Fm-3m RbBr(100) on Fd-3m Si(100) was studied in r2SCAN+rVV10 with HSE06 band edges, where its valence offset (film less substrate) equals -2.40 eV and its conduction offset (film less substrate) equals 1.84 eV.

Within r2SCAN+rVV10, a V(110)/MgF2(100) stack (remark: this method failed a lab check: a work of adhesion's change between two substrates) is found to have a work of separation of 0.840 J/m², a work of adhesion (at most twice the metal's surface energy) of 0.844 J/m² and a contact angle of 135 degrees.

Within r2SCAN+rVV10, C2/m Sr2Ru3O10(10-1) on P4mm BaTiO3(100) (remark: this method failed a lab check: work of separation) is found to have a work of separation of 1.73 J/m².

Within r²SCAN, ScTi4N5 [Immm] is found to have an energy given off on taking up solid Cu of 0.00 eV per Cu atom and a mass that the first step takes up as Cu of 0.0 %.

Within r2SCAN+rVV10 with HSE06 band edges, a film of face-centered cubic Ag(111) on hexagonal LaSeF(0001), lattice match 2 (remark: this method failed a lab check: a barrier's change between two metals on one substrate) is found to have an electron barrier of -0.0364 eV and a hole barrier of 2.48 eV.

the tetragonal ZrO2(100)/cubic CdS(110) heterointerface was studied in r2SCAN+rVV10 with HSE06 band edges, where its valence offset (film less substrate) equals -1.69 eV and its conduction offset (film less substrate) equals 1.89 eV.

Within r²SCAN, the (100) surface of zircon-type ScPO4 [I41/amd] is found to have an ionization potential of 7.93 eV.

Within r2SCAN+rVV10, a Rh(111)/LaAlO3(10−10) stack is found to have a spacing of 1.75 Å.

the Ge/Ga0.625Al0.375As heterojunction, coherently strained to (110)-oriented GaAs was studied in HSE06+SOC, where its hole barrier from the first layer into the second equals 0.841 eV, its computed first layer's gap equals 0.711 eV and its computed second layer's gap equals 1.81 eV.

the Cd0.5Zn0.5Se/Zn0.25Cd0.3125Mg0.4375Se heterojunction, coherently strained to (001)-oriented InP was studied in HSE06+SOC, where its electron barrier from the first layer into the second equals 0.343 eV, its hole barrier from the first layer into the second equals 0.312 eV, its computed first layer's gap equals 1.75 eV and its computed second layer's gap equals 2.41 eV.

Within r2SCAN+rVV10, B2 TbMg(110)/TiSi2(021) [Cmcm] is found to have a work of separation of 2.81 J/m², a shortest distance across of 2.55 Å and a contact potential of -1.23 eV.

Within r2SCAN+rVV10, cubic YZn(110)/pyrochlore La2Zr2O7(110) (remark: this method failed a lab check: work of separation) is found to have a work of separation of 1.02 J/m².